First-principles data

| compound | method | remark | result |
|---|---|---|---|
| a-B0.6Mg0.22Si0.18O1.48 | DFT (r2SCAN) | a learned potential made the glass | DC dielectric constant 4.71 |
| a-In0.68Sn0.32O1.66 | r²SCAN with HSE06's shift | a learned potential made the glass | n(633 nm) 2.131 |
| a-In0.76W0.14Zn0.1O1.66 | r²SCAN+rVV10 | a learned potential made the glass | density 6.860 g/cm³; Young's modulus of elasticity 97.5 GPa; average cation coordination number 5.51; average bond length d_avg 2.104 angstrom; energy of formation -1.87 eV atom⁻¹ |
| a-Zn0.55In0.45O1.225 | r²SCAN with HSE06's shift | a learned potential made the glass | n(633 nm) 2.150 |
| a-Bi0.5Ta0.5O2 | r²SCAN with HSE06's shift | a learned potential made the glass | calculated E_Tauc 4.06 eV; n(633 nm) 2.242 |
| a-Hf0.64Zr0.24Mg0.12O1.88 | r²SCAN+rVV10 | a learned potential made the glass | density 7.996 g/cm³; Young's modulus of elasticity 150 GPa; average cation coordination number 6.22; average bond length d_avg 2.107 angstrom; energy of formation -3.65 eV atom⁻¹ |
| a-B57C5N38 (2.523 g/cc) | r²SCAN with HSE06's shift | a learned potential made the glass; this method failed a lab check: refractive index | n(633 nm) 2.455 |
| a-Zn0.67Ga0.25In0.08O1.165 | r²SCAN+rVV10 | a learned potential made the glass | density 5.554 g/cm³; Young's modulus of elasticity 90.8 GPa; average cation coordination number 4.33; average bond length d_avg 1.975 angstrom; energy of formation -1.69 eV atom⁻¹ |
| a-Ta0.6Ba0.2La0.1Si0.1O2.05 | r²SCAN with HSE06's shift | a learned potential made the glass | calculated E_Tauc 4.93 eV; n(633 nm) 1.980 |
| a-Sn0.53Zn0.23In0.18Ga0.06O1.65 | r²SCAN+rVV10 | a learned potential made the glass | density 6.460 g/cm³; Young's modulus of elasticity 124 GPa; average cation coordination number 5.45; average bond length d_avg 2.062 angstrom; energy of formation -1.75 eV atom⁻¹ |
| a-Sn0.65Zn0.23Ga0.12O1.71 | r²SCAN with HSE06's shift | a learned potential made the glass | n(633 nm) 2.049 |
| a-Si0.93Zr0.07OxNy (N/(N+O) = 0.82) | r²SCAN with HSE06's shift | a learned potential made the glass | calculated E_Tauc 3.65 eV; n(633 nm) 2.029 |
| a-Al0.55Hf0.24Si0.21OxNy (N/(N+O) = 0.28) | DFT (r2SCAN) | a learned potential made the glass | DC dielectric constant 10.4 |
| amorphous As47Se31Te17S5 | DFT (r2SCAN) | a learned potential made the glass | DC dielectric constant 13.6 |
| a-As40Ge29Te31 | DFT (r2SCAN) | a learned potential made the glass | DC dielectric constant 20.6 |
| amorphous Al66Nb34 oxide | DFT (r2SCAN) | a learned potential made the glass | DC dielectric constant 12.3 |